Computed values

Crystal  Case  Theory  Remark  Result
a Ga dangling bond (backed by three N) with added Cl near the interface of Al2SiO5 on GaN(0001)  0.8 Å into the GaN from interface 1, the Ga face, (0001), of GaN against Al2SiO5  HISS  one site in one model; the site was built around H, so may be tight; a lower structure may be missing; the passivant also bonds to other atoms; not checked against measurements  passivation energy referenced to molecular Cl₂ (negative = exothermic, EF at mid-gap of GaN) 0.04 eV; passivation reaction energy (negative if exothermic) from HCl, releasing 1/2 H2 (Fermi level at mid-gap of GaN) 1.06 eV
oxygen vacancy with incorporated chlorine near the interface of amorphous SiO₂ on amorphous InGaZnO₄, model 2  6.6 Å from interface 1 on the amorphous InGaZnO₄ side  HISS  one site in one model; a nearby site is lower; a lower state of another sort isn't counted; a lower structure may be missing; not checked against measurements  defect passivation energy, Cl₂ molecule reference, mid-gap Fermi level of amorphous InGaZnO₄ (negative = energy released) -1.93 eV; E_reaction (passivation by HCl, −1/2 H₂) at EF = E_midgap of a-InGaZnO₄, negative for exothermic -0.91 eV